First-principles data

sapphire (alumina), (C_Al + N_O) complex, charge -2, atom: Al with 5 O at 1.77 to 2.06 Å and 1 N at 2.10 Å, 2.1 Å from the defect
functional: HSE06 ΔSCF on r2SCAN geometries
remark: such values missed their lab check, which had only other elements
binding-energy shift of the Al 2p photoemission peak from its position in the defect-free material: -0.64 eV